First-principles data

Formula & Symmetry & Theory & Average volume per atom [Å^3/atom] \\
\hline
TaAgAu & P4/nmm & DFT-r2SCAN & 17.4 \\
Ni$_6$InP & R$\bar{3}$m, no. 166 & DFT-r2SCAN & 11.6 \\
Ti4NbCo5 & P4/mmm & DFT-r2SCAN & 13.6 \\
BaSr2PdO5 & Immm & DFT-r2SCAN & 15.3 \\
SrMgZn$_3$ & P4$_2$/mmc, no. 131 & DFT-r2SCAN & 21.8 \\
Rb6IF12 & R-3 & DFT-r2SCAN & 24.7 \\
Ba4Sr2Pd & C2/m & DFT-r2SCAN & 55.7 \\
SrPdPtGe$_2$ & I$\bar{4}$m2, no. 119 & DFT-r2SCAN & 20.0 \\
EuNpO4(OH)·H2O & P-1 & DFT-r2SCAN & 11.5 \\
LaPd6Au & P4/mmm & DFT-r2SCAN & 17.0 \\
Li2ZnAt4 & I-42m & r2SCAN+rVV10 & 37.2 \\
Cm$_4$TiO$_4$Se$_4$ & C2/m, no. 12 & DFT-r2SCAN & 20.4 \\